Within r2SCAN with HSE06 band edges, Ni on the Mg site (Ni_Mg) in maricite-type AgMgVO₄ is found to have a unpaired electrons (charge -2) of 2. Within r2SCAN with HSE06 band edges, Ni on the Ta site (NiTa) in double perovskite Sr₂InTaO₆ (remark: further charges may be stable) is found to have an emission width at 300 K (electron capture at charge -1) of 0.62 eV. MgMnCo₂C in P4/mmm was studied in r2SCAN + spin-orbit coupling, where its orbital moments (spins along [0.08 0.08 1], Mn) equals 0.014 μB, its orbital moments (spins along [0.08 0.08 1], Co) equals 0.044 μB and its orbital moments (spins along [1 −1 0], Mn) equals 0.021 μB. RbLaS₂ (101̄1) deposited on Bi₂O₂Se (103) was studied in r2SCAN+rVV10 with HSE06 band edges (remark: this method missed its lab check), where its conduction offset (film less substrate) equals 1.93 eV. Within DD-RSH-CAM, Sb on the Te site (SbTe) in tetragonal PbTeO₃ is found to have a transition level above valence band (+3/+1) of 1.04 eV, a transition level below conduction band (+3/+1) of 3.55 eV, a transition level above valence band (+1/-1) of 2.16 eV and a transition level below conduction band (+1/-1) of 2.43 eV. Within r2SCAN + spin-orbit coupling, Au₂MnGe in Pmma is found to have an orbital moments (spins along b, Mn) of -0.009 μB, an orbital moments (spins along b, Ge) of 0.003 μB, an orbital moments (spins along c, Mn) of -0.010 μB and an orbital moments (spins along c, Ge) of 0.003 μB. LaNiIrGa₂ in I4̄m2 was studied in r2SCAN, where its field gradient Vzz (Ir) equals -4.04 ×10²¹ V/m², its field gradient's asymmetry (Ir) equals 0.00, its quadrupole coupling size (Ir) equals 79.7 MHz and its highest NQR line (Ir) equals 39.8 MHz. Ca vacancy in Ca2Ge3O8 in C2/m was studied in r2SCAN with HSE06 band edges (remark: further charges may be stable), where its transition level above valence band (+3/+2) equals 0.62 eV and its transition level below conduction band (+3/+2) equals 4.44 eV. Within r2SCAN, amorphous W₅₃Pt₂₄Si₁₈Ni₅ (remark: a learned potential made the glass) is found to have a Young's modulus of 160.843 GPa. Within r2SCAN, SrNiN in P42/mmc is found to have a bulk modulus of 102 GPa. CoAuS₂ in P6₃/mmc was studied in r2SCAN + spin-orbit coupling (remark: The undoped crystal's own electrons and holes change the coefficient by 10 μV/K or more up to 10¹⁹ per cm³ at 600 K and up to 10²⁰ at 900 K, and the second set's often at heavier doping and lower temperature too. Those values, of which some even have their sign reversed, hang on the gap, and on giving electrons and holes the same relaxation time. r2SCAN usually makes a gap too narrow. HSE06 gives these bands a gap of 1.17 eV), where its undoped Seebeck coefficient with scattering by density of states (900 K) equals 8 μV/K. Within r2SCAN, Pt₃AuBe₂ in P4/mmm is found to have a field gradient Vzz (Au) of 3.55 ×10²¹ V/m², a field gradient's asymmetry (Au) of 0.00, a quadrupole coupling size (Au) of 46.9 MHz and a highest NQR line (Au) of 23.4 MHz. HgHfS2 in P3m1 was studied in r2SCAN+rVV10, where its quadrupole coupling size (Hf) equals 220 MHz and its highest NQR line (Hf) equals 47.2 MHz. The 193Ir nuclear gamma resonance (NGR) spectrum of CaIrPN in P4/nmm was studied in r2SCAN, where its quadrupole splitting (Ir) equals 0.68 mm/s, its field gradient Vzz (Ir) equals 4.43 ×10²¹ V/m² and its field gradient's asymmetry (Ir) equals 0.00. Within r2SCAN+rVV10, the GaS/PbBi₂Te₄ vdW heterojunction is found to have an interface dipole of -0.033 eV. Within r2SCAN, Nb₆CoAl in Pm3̄ is found to have a mean spins with what they induce (Co) of 1.03 μB. Pb₃O₄ in Pbam was studied in r2SCAN + spin-orbit coupling, where its undoped Seebeck coefficient (c, 600 K) equals -37 μV/K. Within r2SCAN, Ti3Ir2Cu in Cmmm is found to have a field gradient Vzz (Ir) of -1.36 ×10²¹ V/m², a field gradient's asymmetry (Ir) of 0.61, a quadrupole coupling size (Ir) of 26.8 MHz and a highest NQR line (Ir) of 14.2 MHz. PtS2 in R-3m was studied in r2SCAN+rVV10 shifted to the HSE06 gap, where its direct absorption at 589 nm equals 7.1 per μm. Within r2SCAN + spin-orbit coupling, Hf₆MnGe₂ in P6̄2m is found to have an orbital moments (spins along c, Mn) of -0.040 μB. NaCrPuO₆ in P2₁/c was studied in r2SCAN, where its net spin moment (with spin-orbit coupling) equals 2.87 μB per formula unit. Within r2SCAN + spin-orbit coupling, Ba2CeTcO6 in Fm-3m is found to have a magnetic anisotropy constant of 0.14 MJ/m³ and a magnetic anisotropy energy of 0.13 meV per magnetic atom. Sc2MgIr2 in Immm was studied in r2SCAN, where its field gradient Vzz (Ir) equals -36.1 ×10²¹ V/m², its field gradient's asymmetry (Ir) equals 0.41, its quadrupole coupling size (Ir) equals 713 MHz and its highest NQR line (Ir) equals 366 MHz. Sc₃Ni₈Ir in R3m was studied in r2SCAN + spin-orbit coupling, where its orbital moments (spins along c, Ir) equals 0.179 μB and its orbital moments (spins along a, Ir) equals 0.168 μB.